Calculations on one Br atom on free-standing graphene with a divacancy rebuilt as three pentagons and three heptagons (where it comes down on the surface) with r2SCAN+rVV10 yield a vertical distance from the central plane of the sheet of 2.29 Å, a net atomic charge of Br from Bader analysis of -0.18 e, a site-projected magnetic moment of Br inside its PAW sphere of 0.00 Bohr magnetons, a minimum Br(guest)–C(sheet) distance of 2.12 Å, a greatest distance by which a membrane atom is displaced of 0.30 Å and a net magnetic moment of 0.00 Bohr magnetons.

Calculations on the system of one B atom and a single unsupported 1H-MoS2 sheet without defects (at the saddle point for passage through the sheet) with r2SCAN+rVV10 (remark: the top may be in a higher spin state; the top is a crossing of two spin states, not a saddle) yield a vertical distance from the central plane of the sheet of 1.07 Å, a net atomic charge of B from Bader analysis of 0.80 e, a site-projected magnetic moment of B inside its PAW sphere of 0.01 Bohr magnetons, a minimum B(guest)–S(sheet) distance of 1.88 Å, a minimum B(guest)–Mo(sheet) distance of 2.29 Å and a greatest distance by which a membrane atom is displaced of 0.23 Å.

Calculations on one Sc atom on suspended single-layer 1H-MoTe2 with two vertically aligned Te vacancies, one per face (at the preferred binding site) with r2SCAN+rVV10 (remark: at its deepest site the atom has taken the place of one Mo, which it pushed off) yield an out-of-plane distance from the center plane of the sheet of 0.00 Å, a net atomic charge of Sc from Bader analysis of 1.42 e, a Sc magnetic moment (Hirshfeld) of 0.22 Bohr magnetons, a total spin magnetic moment of 1 Bohr magnetons, a minimum Sc–Mo separation of 2.66 Å and a minimum Sc–Te separation of 3.07 Å.

With r2SCAN+rVV10, we obtain for one C atom on suspended monolayer h-BN with a tetravacancy from removing one N and its three nearest neighbours, its 6 edge atoms each passivated by one H (at a site where it displaces an atom of the sheet) (remark: bonds of the sheet break open) a vertical distance from the central plane of the sheet of 1.10 Å, a lateral distance from the defect center of 2.86 Å, a minimum C(guest)–H(sheet) distance of 1.11 Å, a minimum C(guest)–N(sheet) distance of 1.27 Å and a minimum C(guest)–B(sheet) distance of 1.58 Å.